We ran r2SCAN+rVV10 on methoxo(methyl)bis(methylcyclopentadienyl)hafnium adsorbed on a full inhibitor layer of pyridine (bound by pyridine → pyridine*; 2.5 per nm²) on bare ruthenium(0001) (1.57 nm² cell) and found that its shortest distance from the molecule's H to an inhibitor's C is 2.51 Å, its height of the precursor's Hf above the undisturbed layer's top heavy atom is 3.8 Å and its net Bader charge of the adsorbed molecule is -0.01 e.
When bis(ethylcyclopentadienyl)ruthenium adsorbed on a full inhibitor layer of aniline (bound by aniline → C6H6N* + ½ H2; 3.4 per nm²) on bare WC(0001), ending in W (0.88 nm² cell) is calculated with r2SCAN+rVV10 (remark: crowded by its periodic images), the shortest distance from the molecule's H to an inhibitor's C is 2.45 Å, the height of the precursor's Ru above the undisturbed layer's top heavy atom is 2.0 Å and the net Bader charge of the adsorbed molecule is -0.03 e.
We ran r2SCAN+rVV10 on bis(cyclopentadienyl)ruthenium adsorbed on a full inhibitor layer of butanethiol (bound by BuSH → C4H9S* + ½ H2; 5.6 per nm²), less one molecule per cell, on pristine (100) surface of TiN (1.78 nm² cell) (remark: the reference layer relaxed to a lower form) and found that its shortest distance from the molecule's H to an inhibitor's C is 2.72 Å, its height of the precursor's Ru above the undisturbed layer's top heavy atom is 2.8 Å and its net Bader charge of the adsorbed molecule is 0.02 e.
When tricarbonyl(trimethylenemethane)ruthenium adsorbed on a full inhibitor layer of bis(dimethylamino)dimethylsilane (bound by SiMe2(NMe2)2 + H* → SiC4H12N* + C2H7N; 1.8 per nm²) on amorphous Al2O3 with 7.2×10¹⁴ OH/cm² (1.11 nm² cell) is calculated with r2SCAN+rVV10 (remark: one patch of a glass that a learned potential made; the slab has a lower form), the shortest distance from the molecule's H to an inhibitor's C is 2.71 Å, the height of the precursor's Ru above the undisturbed layer's top heavy atom is 2.3 Å and the net Bader charge of the adsorbed molecule is -0.01 e.